## K2LiBP2 (C2/m)
AM05 results
cell volume per atom: 24.5 Å³ per atom

## TaCo$_{6}$Ga (P4/mmm)
AM05 results
D(E) averaged from about 0.4 eV below to about 0.4 eV above E$_{F}$: 1.256 states/eV per atom
spin polarization near the Fermi level: -56.03 %
largest local magnetic moment (spin contribution): 1.491 Bohr magnetons

## BaSc$_{2}$As$_{2}$ (I4/mmm), (101) surface, d$_{slab}$ = 4.2 Å
PBEsol results
work function φ: 3.13 eV

## Hf$_{4}$Zn (Fmmm)
PBEsol results
cell volume per atom: 19.9 Å³ per atom

## Ta3NbCo2Si4 (C2)
PET-OMat-S (machine-learned potential) results
v$_{t}$ (polycrystal): 3.563 km s⁻¹
Debye temperature (elastic): 486.9 K

## ScCoNiGa (F$\bar{4}$3m)
r2SCAN+rVV10 results
D(E) averaged from about 0.4 eV below to about 0.4 eV above E$_{F}$: 0.330 states/eV per atom
spin polarization near the Fermi level: 51.50 %
largest local magnetic moment (spin contribution): 1.200 Bohr magnetons

## Ti3Al (P63/mmc), (10-11) surface, 6.7 Å film
r²SCAN results
surface energy: 2.24 J/m^2

## Mg$_{2}$IrSi$_{2}$ (P4/mbm), neutral Si$_{\mathrm{Mg}}$ defect, 40-atom simulation cell
PBEsol results
mean radial displacement of the defect's first coordination shell (positive outward): -0.010 Å
maximum change in position of a host atom: 0.862 Å